At the derived from HSE06, and from the study of doping limits (r2SCAN, against HSE06's band edges) level, CuBe₂GaTe₄ (space group I4̄2m, no. 121) shows a Fermi energy range ΔEF between the two doping limits of 0.85 eV.

At the derived from HSE06, and from the study of doping limits (r2SCAN+rVV10, against HSE06's band edges) level, CdZn4Se5 (space group I-4m2) shows a Fermi energy range ΔEF between the two doping limits of 2.67 eV.

At the derived from HSE06, and from the study of doping limits (r2SCAN, against HSE06's band edges) level, MgZnSnO₄ (space group Imma, no. 74) shows a Fermi energy range ΔEF between the two doping limits of 2.45 eV.

According to derived from HSE06, and from the study of doping limits (r2SCAN+rVV10, against HSE06's band edges), HgZn3Se4 (space group P-43m) has a Fermi energy range ΔEF between the two doping limits of 1.93 eV.

At the derived from HSE06, and from the study of doping limits (r2SCAN+rVV10, against HSE06's band edges) level, RbSbS₃ (space group P2₁, no. 4) shows a Fermi energy range ΔEF between the two doping limits of 1.25 eV.

According to derived from HSE06, and from the study of doping limits (r2SCAN, against HSE06's band edges), Zn₂AlO₂N (space group Cmc2₁, no. 36) has a Fermi energy range ΔEF between the two doping limits of 1.05 eV.

According to derived from HSE06, and from the study of doping limits (r2SCAN, against HSE06's band edges), CuHg2InSe4 (space group I-42m) has a Fermi energy range ΔEF between the two doping limits of 0.54 eV.

At the derived from HSE06, and from the study of doping limits (r2SCAN, against HSE06's band edges) level, Ca₄ZrN₄ (space group P1̄, no. 2) shows a Fermi energy range ΔEF between the two doping limits of 1.77 eV.